Computed values

When Ca3La2 (R-3m) is calculated with SOGGA, the cell volume per atom is 37.9 Å³ per atom.
We ran SevenNet-l3i5 (machine-learned potential) on CaLiYIn (F-43m) and found that its cell volume per atom is 27.1 Å³ per atom.
We ran PBEsol on Cr2FeAl (Pmmm) ((001) biaxial strain, ε = -1.2%) (remark: doubtful) and found that its cell volume per atom is 11.3 Å³ per atom.
We ran PBEsol on ZrNb5 (Cmmm) and found that its cell volume per atom is 18.1 Å³ per atom.
When YNi3Cu2 (P6/mmm) (-0.75% biaxial strain in the (0001) plane) is calculated with PBEsol, the cell volume per atom is 13.3 Å³ per atom.
When GaGeBi (R-3m) is calculated with LDA, the cell volume per atom is 27.7 Å³ per atom.
When Cd2GeSiAs4 (I-4) (at 3 GPa) is calculated with SG4, the cell volume per atom is 23.3 Å³ per atom.
We ran HSE06 on WAl5 (R32) (+3.6% axial strain in the [1-100] direction) and found that its cell volume per atom is 15.5 Å³ per atom.
When silver(II) sulfate (P-1) is calculated with PET-OMAD-S (machine-learned potential), the cell volume per atom is 14.0 Å³ per atom.
When ZnSb2Se (R3m) is calculated with HSE06+D3(BJ), the cell volume per atom is 27.1 Å³ per atom.
When BaCaOS (P6_3mc) is calculated with PBEsol+U, the cell volume per atom is 25.1 Å³ per atom.
We ran MACE-MPA-0 (machine-learned potential) on ScNi4Ga (Cmmm) and found that its cell volume per atom is 13.4 Å³ per atom.